We ran CCSD(T)//ωB97X-D3(BJ) on dissociative ionization of gaseous SnH3(NCO) into SnH2(NCO) + H⁺ + 2 e⁻ by electron impact (remark: not checked against measurements) and found that its 0 K thermochemical threshold energy is 16.79 eV.
When CsCl-type LuPd (space group No. 221) (J ∥ [001] on (110), single crystal, Fuchs-Sondheimer-type diffuse surfaces with p = 0) is calculated with r2SCAN + a Boltzmann size-effect model (remark: not checked against measurements; its bulk resistivity comes from a calculation that missed its lab check), the electrical resistivity at T = 295 K for a square cross-section interconnect line with 5 nm width is 17.3 uOhm cm, the electrical resistivity at T = 295 K for a square cross-section interconnect line with 10 nm width is 12.8 uOhm cm and the electrical resistivity at T = 295 K for a square cross-section interconnect line with 20 nm width is 10.3 uOhm cm.
When tetragonal P42/nmc Hf0.75Zr0.25O2 with Al substituting 12.5% of the cation sites and charge-compensating vacancies on 3.12% of the O sites (no applied stress, one SQS realization with cell contents Hf21Zr7Al4O62) is calculated with r2SCAN+rVV10 (remark: not checked against measurements; the tetragonal cell is distorted, and is tetragonal only on average), the bulk modulus (Voigt–Reuss–Hill average) is 184 GPa and the Hill average of the shear modulus, μH is 63 GPa.
When the addition MoOCl3(g) + BH3(g) → MoH(BH2O)Cl3(g) is calculated with PBE0-D3(BJ)//ωB97X-D3(BJ) (ωB97X-V for some structures) (remark: not checked against measurements), the enthalpy change of the reaction at 298 K is -87.7 kJ mol⁻¹.
When polar o-HfO2 co-doped on the cation sublattice with La (6.25%) and Mo (3.12%) (unstressed, a single quasi-random Hf29La2MoO64 supercell, uniform P reversal in which polar and spacer layers trade places) is calculated with HSE06 on r2SCAN+rVV10 geometries (remark: another path to the same state is lower), the theoretical Eg (at the transition state) is 3.64 eV.
When SiCl4/Rh(111), clean surface (undissociated, 1.01 molecules/nm²) is calculated with r2SCAN+rVV10 (remark: at best metastable, as a reacted form is lower in r2SCAN+rVV10), the energy cost of deforming the surface to its adsorbed geometry is 0.04 eV, the energy cost of distorting the adsorbate from its free geometry to its adsorbed geometry is 0.00 eV, the interaction energy (E_int) of the distorted fragments, adsorbate and surface is -0.81 eV, the nonlocal correlation contribution to the adsorption energy (dispersion) is -0.56 eV, the ΔZPE of adsorption is 0.01 eV and the highest harmonic wavenumber of the adsorbate is 613 1/cm.
When the aqueous cleavage of the In-Sb bond of InCl2(H2O)-SbH2 (a cluster model of InSb) by HCl (3 further explicit waters, etchant at 1 mol/L, its parts already together, a path on which the metal first binds the new group) is calculated with LC-ωPBE-D3(BJ)/SMD//B3LYP-D4 (remark: this method missed its lab check; includes the metal's uptake of water; the metal may hold too few waters), the ΔG of the reactant complex vs. separated reactants (25 °C) is 9.7 kJ mol⁻¹, the Gibbs free energy of the first transition state (In-Cl bond formation) relative to the separated reactants at 25 °C is 28.1 kJ mol⁻¹, the G(first intermediate) − G(separated reactants) at 25 °C (intermediate with the bond intact and a new non-water group on the metal) is -14.0 kJ mol⁻¹, the Gibbs free energy of TS2 (2 H transfers) relative to the separated reactants at 25 °C is 49.5 kJ mol⁻¹, the ΔG(separated reactants → Int2) at 25 °C, with the bond still intact and a new ligand other than water on the metal is 1.2 kJ mol⁻¹ and the Gibbs free energy of the product complex relative to the separated reactants at 25 °C is -6.0 kJ mol⁻¹.
When a vacuum-separated ZrO2 (100) slab containing 8 cation planes and constructed from the non-centrosymmetric orthorhombic structure (space group Pca2_1) (c as the polar axis, unpassivated) is calculated with r2SCAN+rVV10 (remark: this method missed its lab check), the cation layer 1–2 spacing change vs. bulk (layer 1 at surface, avg. of both sides) is 1.3 %, the cation layer 2–3 spacing change vs. bulk (layer 1 at surface, avg. of both sides) is 0.8 %, the cation layer 3–4 spacing change vs. bulk (layer 1 at surface, avg. of both sides) is 0.4 % and the cation layer 4–5 spacing change vs. bulk (layer 1 at surface, avg. of both sides) is 0.3 %.